Computed values

β-Si3N4(0001) with 6.0 OH and 6.0 NH per nm², reaction OH* + AcOH → OAc* + H2O (AcOH = acetic acid), 1.50 nm² cell, gas at 10 Pa / transition-state theory on rev-vdW-DF2//r2SCAN+rVV10 (remark: this method missed its lab check on sticking probabilities; the slab has a lower form) / Arrhenius activation energy of the reaction from the adsorbed state (250 °C) 1.59 eV / log10 of the rate constant of the reaction from the adsorbed state in s⁻¹ (250 °C) -3.8 / log10 of the reverse rate constant in s⁻¹ (250 °C) 1.8 / log10 of the reaction probability per collision (250 °C) -14.5
bare (0001) face of ruthenium, reaction HfCl4 → HfCl3* + Cl* at a full inhibitor layer of butanoic acid (bound by nPrCOOH → C4H7O2* + ½ H2; 6.3 per nm²), 1.57 nm² cell, gas at 10 Pa / transition-state theory on r2SCAN+rVV10 (remark: not checked against measurements; from a constrained structure, not a true saddle; the inhibitors move aside, over an unknown barrier; with estimated vibrations) / Arrhenius activation energy of the reaction from the adsorbed state (250 °C) 2.91 eV / log10 of the prefactor of the reaction from the adsorbed state in s⁻¹ (250 °C) 12.0 / log10 of the rate constant of the reaction from the adsorbed state in s⁻¹ (250 °C) -16.0 / log10 of the reaction probability per collision (250 °C) -30.3
methylated amorphous SiO2 (a model of SiOCH), with 2.8 Si-CH3 and 1.4 OH per nm², reaction O-H* + WCl5 → O-WCl4* + HCl, 1.45 nm² cell, gas at 10 Pa / transition-state theory on rev-vdW-DF2//r2SCAN+rVV10 (remark: this method missed its lab check on sticking probabilities; one patch of a glass that a learned potential made; the slab may have a lower form) / Arrhenius activation energy of the reaction from the adsorbed state (250 °C) 0.45 eV / log10 of the rate constant of the reaction from the adsorbed state in s⁻¹ (250 °C) 8.1 / log10 of the reverse rate constant in s⁻¹ (250 °C) 9.0 / log10 of the reaction probability per collision (250 °C) -3.3